{"formula": "Sc2MgO4", "sg": "R3m", "case": "at 10 GPa", "xc": "GGA-PBEsol", "lattice parameter a [angstrom]": 3.335, "c-axis length [angstrom]": 24.79, "crystallographic density Dx [g cm⁻³]": 3.718, "nearest-neighbor distance averaged over all atoms [angstrom]": 1.973, "smallest first-neighbour distance of oxygen [angstrom]": 1.934, "longest O bond length in the first coordination shell [angstrom]": 2.181}
{"formula": "cubic TiPtSi", "sg": "F-43m", "xc": "r²SCAN", "bulk modulus B0 [GPa]": 179}